r2SCAN meta-GGA predicts that Sr(BF4)2 in P-4n2 has an in-plane strain for the best match to the Ge(001) substrate without symmetry breaking of 5.0 %, an in-plane strain for the best simple symmetry-conserving match to the germanium (001) substrate of 5.0 % and a misfit strain for the best simple lattice match to Ge(001) of 5.0 %.